BaReO₃ (No. 166), Fe substitutional on Re, +1.5% biaxial strain in the (111) plane (indexed on the ordered cell), 25% Fe doping | GGA-PBE (remark: doubtful) | density of states N(E) averaged over approximately E_F ± 0.4 eV 0.617 states/eV per atom
zincblende aluminum phosphide (No. 216), (110) surface, 9.7 Å slab | GGA-PBE (remark: doubtful: it includes the strain energy of another functional's geometry) | surface energy σ 0.90 J/m²
Al₃PAs₂ (No. 119), neutral missing Al atom (next to 4 As), calculated in a cell of 30 atoms | RPBE (remark: doubtful: the moment doesn't fit the electron count, so bands are partly filled on this k-mesh) | net magnetic moment of the simulation cell (spin only) 2.856 μB | maximum spin magnetic moment on a single atom 0.235 μB
Al2PAs (R3m), (11-20) surface, 3.9 Å film | PET-OMAD-S+D3(BJ) (machine-learned potential) | surface energy σ 0.99 J/m²
Nb₂CN (No. 166), (112̄0) surface, 9.4 Å slab | GGA-PBE | density of states N(E) averaged over approximately E_F ± 0.2 eV 0.475 states/eV per atom
Hf2Zr2S5Se3 (Cm) | PBE+D3(BJ) | calculated E_g (direct) 0.447 eV
MgCdZn₂Te₄ (No. 8) | GGA-PBEsol | bulk elastic modulus 44 GPa
thortveitite-type cadmium pyroarsenate, N substitutional on O (site 2 of 3), 1 out of 21 | GGA-PBE | substitutional energy 4.38 eV
Ti3VCN (Imm2), (100) surface, 8.1 Å film | optB88-vdW (remark: doubtful: it includes the strain energy of another functional's geometry) | surface energy σ 2.29 J/m²
ordered Zr₂In₀.₅Ga₀.₅ (No. 187) | MACE-MPA-0 (machine-learned potential) | average volume per atom 21.2 Å³ per atom
hexagonal-diamond Ge (P63/mmc), (10-11) surface, 14.0 Å film, hydrogen-capped | GGA-PBE | calculated bandgap 0.49 eV
LaAg₂ (No. 74), (110) surface, 8.0 Å slab | GGA-PBEsol | surface energy σ 1.10 J/m²
Al2S3 (Cc), I substituting for S (site 3 of 3), 1 in 18 | r²SCAN | net magnetic moment of the simulation cell (spin only) 1 μB | maximum spin magnetic moment on a single atom 0.190 μB
Bi₂Te₃ (bismuth telluride) (No. 166), 2D sheet, 1L | DFT-LDA | ionization potential (IP) 5.52 eV; vs observed: Bi2Te3 (R-3m): ionisation energy 5.3 eV (photoemission threshold)
In₂SbCl (No. 187), 2D sheet, 1L | DFT-LDA | calculated bandgap 1.10 eV
IrPd₃ (No. 11), (010) surface, 3.9 Å slab | GGA-PBEsol | average nearest-neighbor distance 2.547 Å | separation of the film's two opposite outermost atomic planes 2.039 Å | separation of the closest pair of atoms 2.416 Å
ordered Ge₀.₅Si₀.₅C (No. 122), (110) surface, 6.4 Å slab, dangling bonds saturated with H | GGA-PBE | centre-to-centre vertical distance between the film's highest and lowest atoms other than hydrogen 4.774 Å | minimum interatomic distance excluding H atoms 1.872 Å
α-gallium oxide (No. 167), (0001) surface, 9.0 Å slab | GGA-PBE (remark: doubtful: it includes the strain energy of another functional's geometry) | surface energy σ 1.55 J/m²
PbO (lead(II) oxide) (No. 31), 2D sheet, 2 ML | DFT-LDA (remark: doubtful) | energy of cleavage 0.33 J/m²
delta-hafnium nitride, (110) surface, 11.3 Å slab | GGA-PBE | density of states N(E) averaged over approximately E_F ± 0.2 eV 0.454 states/eV per atom
ordered Sn₀.₇₅Si₀.₂₅S₂, 2D sheet | r2SCAN+D3(BJ) | ionization potential (IP) 6.87 eV
BiSbSeTe₂ (No. 12), 2D sheet, 2 ML | DFT-LDA | calculated bandgap 0.42 eV
PdNiAl3 (P3m1), (11-20) surface, 6.1 Å film | GGA-PBE | density of states N(E) averaged over approximately E_F ± 0.2 eV 0.435 states/eV per atom
Bi₃SbTe₆ (No. 6), 2D sheet, 1L | revPBE+D3 | ionization potential (IP) 4.94 eV